DFT results

the dissociation of adsorbed CH3CH into adsorbed CH3C and H on Mo(321) was studied in rev-vdW-DF2 (remark: not checked against measurements), where its reaction energy (each species adsorbed separately) equals -0.79 eV.
Within r2SCAN+rVV10//rev-vdW-DF2, loss of the CF3C(O)CC(CF3)O ligand from Ru(CF3C(O)CC(CF3)O)* to the Ru(0001) surface, leaving Ru* (remark: this method puts whole depositions too far uphill) is found to have a reaction energy (each species adsorbed separately) of 0.18 eV.
Interstitial F (F_i) in quartz (SiO2) (No. 154) (charge -1, C1 symmetry, atom: the defect's F, with 1 Si as neighbours) was studied in DFT-r2SCAN, where its on-site force constant (stiffest axis, with all other atoms held) equals 20.0 eV/Å², its on-site force constant (middle axis, with all other atoms held) equals 8.72 eV/Å² and its on-site force constant (softest axis, with all other atoms held) equals 5.74 eV/Å².
Within DFT-r2SCAN, polar orthorhombic (Pca21) HfO2 with Mg on 3.12% of the cation sites and compensating vacancies on 1.56% of the O sites ((111) film at +3% biaxial strain, one quasi-random Hf31MgO63 cell, uniform polarization reversal with the polar and spacer layers swapping roles) (remark: the same calculation in r2SCAN+rVV10 missed its lab check; another path to the same state is lower; real films switch at far lower fields) is found to have an intrinsic coercive field from the path's steepest slope (forward) of 11.4 MV/cm and an intrinsic coercive field from the path's steepest slope (backward) of 8.6 MV/cm.
Within DFT-r2SCAN, an O atom (bonded to 2 In and 2 Zn; 2.80 Å from the defect) at an O vacancy holding two H (charge 0; as two H on metals; the missing O was bonded to 2 In and 1 Zn; nearest metals In at 2.0 Å, In at 2.1 Å, Zn at 2.2 Å, Ga at 2.9 Å and Zn at 3.3 Å) in amorphous InGaZnO4 (cooled at 3 K/ps) (remark: not checked against measurements; a learned potential made the glass; with the core hole its sign may differ) is found to have an initial-state O 1s binding-energy shift (relative to its element's mean in the defect-free film) of 0.42 eV and an initial-state O 1s binding-energy shift (relative to the same atom without the defect) of 0.07 eV.
Within DFT-r2SCAN, an O atom (bonded to 2 In and 2 Ga; 3.78 Å from the defect) at an O vacancy (charge 0; the missing O was bonded to 1 In and 2 Ga; nearest metals Ga at 1.3 Å, Ga at 1.6 Å, In at 2.2 Å, In at 3.4 Å and Ga at 3.4 Å) in amorphous In-Ga-Zn oxide (In:Ga:Zn = 1:4:1) (remark: not checked against measurements; a learned potential made the glass; with the core hole its sign may differ) is found to have an initial-state O 1s binding-energy shift (relative to its element's mean in the defect-free film) of 0.23 eV and an initial-state O 1s binding-energy shift (relative to the same atom without the defect) of -0.12 eV.
the gas-phase dissociation GaHMe⁻ → GaH⁻ + CH3 was studied in ωB97M-V//ωB97X-D3(BJ) (remark: not checked against measurements), where its dissociation energy at 0 K equals 2.41 eV.
a Pca2_1 ZrO2 (101) slab in vacuum (8 cation layers) (c as the polar axis, uptake of 4 H2O per surface in a 37 Å² cell) was studied in r2SCAN+rVV10 (remark: not checked against measurements; it may have no barrier to the lower form; only metastable), where its effective coordination number in cation layer 7 (counted from the polarization's positive face) equals 6.7 and its effective coordination number in cation layer 8 (counted from the polarization's positive face) equals 6.5.